Computed values

Within r²SCAN+rVV10, BaSeS₂ (P4̄2₁m) is found to have an E(VB) − E(VB−1) of 0.00 eV.
AuSc₃O₆ (P1̄) was studied in r2SCAN, where its elastic stiffness constant C45 equals 2.5 GPa, its elastic stiffness constant C46 equals 5.8 GPa and its elastic stiffness constant C56 equals -3.5 GPa.
La₃Ni (Pnma) was studied in r2SCAN, where its magnetic ordering (Curie) temperature equals 9.6 K, its magnetic ordering temperature in the mean-field approximation equals 12 K, its asymptotic Curie temperature equals 12 K and its energy span of the magnon dispersion equals 75 meV.
Within r²SCAN+rVV10, BaCuBiAs (P4/nmm) is found to have a width of the photon-energy range with hyperbolic dispersion of 1.11 eV and an absorptive part ε_2 of the interband dielectric function averaged from 800 to 2500 nm of 5.9.
Y₃Pd₂Ge₄ (C2/m) was studied in r2SCAN, where its real permittivity ε′ at 633 nm equals 4.6 and its ε_2 at 633 nm equals 18.
Experiment gives PbS (Fm-3m) a formation enthalpy of -100.4 kJ/mol (298 K). Within r²SCAN+rVV10, lead(II) sulfide (P6₃/mmc) is found to have a formation enthalpy of -0.52 eV/atom.
MgGaAlTe₂Se₂ (C2) was studied in HSE06, where its calculated band gap E_g equals 2.45 eV.
LiAg₄Cl₅ (P3m1) was studied in r²SCAN+rVV10, where its conduction-band density-of-states effective mass equals 0.58 m0, its effective DOS N_c (T = 300 K) equals 1.1e+19 per cm³, its energy difference between the first and second conduction bands equals 0.45 eV, its hole effective mass equals 7.0 m0, its DOS effective mass m*_DOS (holes) equals 4.7 m0 and its effective DOS N_v (T = 300 K) equals 2.5e+20 per cm³.
Within r2SCAN, Cu2Zn3(AsO4)4 (P1) is found to have a conduction-band density-of-states effective mass of 8.6 m0, an effective DOS N_c (T = 300 K) of 6.3e+20 per cm³, an energy difference between the first and second conduction bands of 0.17 eV, a hole effective mass of 19 m0, a DOS effective mass m*_DOS (holes) of 17 m0 and an effective DOS N_v (T = 300 K) of 1.7e+21 per cm³.
Er₆MnTe₂ (P6̄2m) was studied in r²SCAN+rVV10, where its Te 5p orbital occupancy per atom equals 4.4 and its mean energy of the filled tellurium 5p states measured from the Fermi level equals -4.63 eV.
FeOs₂Be₃ (P6₃/mmc) was studied in r2SCAN, where its N(E_F) including spin-orbit coupling equals 0.63 per eV per atom and its atomization energy per atom with SOC equals 5.42 eV/atom.
Within r2SCAN, ZnTiAs₂O₆ (Cm) is found to have an average Bader volume of Zn of 10.6 Å3, an average Bader volume of Ti of 7.3 Å3, an average Bader volume of As of 16.4 Å3 and an average Bader volume of O of 14.3 Å3.
SrLa2Cr2O7 (I4/mmm) was studied in r²SCAN+U, where its calculated band gap E_g equals 2.17 eV.
Within r²SCAN+U, Rb₂KU₂O₇ (Cmcm) is found to have an average Bader volume of Rb of 26.1 Å3, an average Bader volume of K of 18.2 Å3, an average Bader volume of U of 14.8 Å3 and an average Bader volume of O of 15.9 Å3.
Within r2SCAN, Nb6FeRu5 (C2/m) is found to have a magnetization M of 0.00 μB/atom.
Within r2SCAN, Cu₂Ag₃ (P4/nmm) (remark: metallic, and in good metals electrons carry most of the heat) is found to have a Pugh's ductility index (B/G) of 3.70, a longitudinal elastic wave velocity (v_l) of 4.01 km s⁻¹, a speed of sound (transverse waves) of 1.78 km s⁻¹, a v_m of 2.01 km s⁻¹, a Debye temperature of 243 K and a glass limit of κ_lat of 0.69 W/(m·K).